Computed values

With a mean-field microkinetic model on rev-vdW-DF2 (worse than guessing on published processes), we obtain for thermal Rh ALD on Rh(111) with [Rh(hfac)(CO)₂] as precursor and NH₃ as co-reactant (doses: 10 Pa for 2 s then 100 Pa for 10 s, with 5 s purges, hfac: hexafluoroacetylacetonate) (remark: this model missed its lab check; the model has no sink for the precursor's carbon, so any that stays limits growth; no growth of Rh, with solid C favoured; that may be false, as this functional puts deposition too far uphill) a net number of Rh atoms deposited per unit area per cycle at 100 °C of 0.00 atoms/nm² and a net number of Rh atoms deposited per unit area per cycle at 200 °C of 0.00 atoms/nm².